Simulation summary

Compound  Symmetry  Case  Functional  Calculated energy band gap [eV]
(311) L12 CrPt$_3$ surface  Pm$\bar{3}$m  5.8 Å film  DFT-HSE06  0.00
trigonal Po$_3$Ra$_2$Sr  P$\bar{3}$m1  -  DFT-HSE06  2.17